BEEF-vdW on rev-vdW-DF2 geometries predicts that an ordered monolayer of the phosphonic acid C10H6F17O3P (R-PO(OH)2 → RPO3* + H2, R = 1H,1H,2H,2H-perfluorodecyl) on clean Mo(110) (grafting density 2.38 molecules/nm², 1 per simulation cell) (remark: this kind of calculation missed its lab check; such changes were mostly too negative) has a change in work function on coating of -0.34 eV.